Computed values

- gas-phase reaction [B(NH2)3]2 → 2 B(NH2)3: CCSD(T)//PBE0-D3(BJ) (remark: not checked against measurements; the dimer is a loose pair) enthalpy change of dissociation at 298 K 15.4 kJ mol⁻¹